Computed values

Compound	Case	Functional	Remark	E_seg at the most stable segregation site, relative to a substitutional site in bulk HfO2 (negative if bound) [eV]
Y substituting for Hf at the (110) twin boundary in monoclinic HfO2	q = -1, boundary area per solute 1.15 nm²	r²SCAN	not checked against measurements; no finite-size charge correction	-0.50